amorphous Ta3N5 network, reaction Ta-N + H2O → Ta-OH + H-N of one molecule with one Ta-N bond, at one 1.93 Å bond picked for a low transition state and for a low product, with the attacked Ta bonded to 6 N, and the leaving N to 2 Ta at an angle of 145° to the bond, in the product
functional: r2SCAN+rVV10
remark: a learned potential made the glass; other bonds change too; the attacked bond doesn't fully break
partial charge of the attacked tantalum from Bader analysis: 2.64 e
q_Bader(leaving N): -1.39 e
Bader charge on the O atom of the molecule: -1.31 e
q_Bader(transferred H): 0.41 e

amorphous Ta2O5 network, reaction Ta-O + NH3 → Ta-NH2 + H-O of one molecule with one Ta-O bond, product structure, from one representative bond of length 2.13 Å between the attacked Ta (bound to 6 O) and the departing O (bound to 3 Ta, at 98° and 147° to the bond)
functional: r2SCAN+rVV10
remark: a learned potential made the glass; other bonds change too; the attacked bond doesn't fully break
partial charge of the attacked tantalum from Bader analysis: 2.90 e
q_Bader(leaving O): -1.34 e
Bader charge on the N atom of the molecule: -1.36 e
q_Bader(transferred H): 0.65 e